With r2SCAN on HSE06 geometries, we obtain for F on O's site next to a vacancy of O in hexagonal La2O3 [P-3m1] (charge -1, spin 1, on the O site with 6 La at a mean 2.73 Å and the O site with 4 La at a mean 2.39 Å, about Cs symmetry, nucleus: La with 6 O at 2.31 to 2.75 Å and 1 F at 2.93 Å, 3.71 Å from the atom with the most spin) (remark: hardly checked against measurements for such a metal; the orbital term is left out, and may be large; the isotropic part lacks core polarization) an isotropic hyperfine constant a<sub>iso</sub> of ¹³⁹La of 100 MHz and a lanthanum-139 axial hyperfine parameter b (with A∥ = a + 2b) of 10.0 MHz.

Calculations on the F-La pair (F<sub>O</sub>–La<sub>Hf</sub>) in monoclinic hafnium dioxide (charge -1, spin 1/2, on the O site with 3 Hf at a mean 2.08 Å, about C1 symmetry, nucleus: La with 6 O at 2.22 to 2.43 Å and 1 F at 2.34 Å, part of the defect, 4.23 Å from the atom with the most spin) with DD-PBE0 on HSE06 geometries (remark: hardly checked against measurements for such a metal; this charge is never the stable one; the isotropic part lacks core polarization) yield an isotropic hyperfine constant a<sub>iso</sub> of ¹³⁹La of -0.39 MHz and a lanthanum-139 axial hyperfine parameter b (with A∥ = a + 2b) of 0.15 MHz.

With r2SCAN on HSE06 geometries, we obtain for the La-P pair (La<sub>Hf</sub>–P<sub>Si</sub>) in hafnon (hafnium orthosilicate) (charge -1, spin 1/2, about C1 symmetry, nucleus: La with 8 O at 2.31 to 2.49 Å, part of the defect, 3.84 Å from the atom with the most spin) (remark: this charge is never the stable one; the isotropic part lacks core polarization) an isotropic hyperfine constant a<sub>iso</sub> of ¹³⁹La of 3.46 MHz and a lanthanum-139 axial hyperfine parameter b (with A∥ = a + 2b) of 0.39 MHz.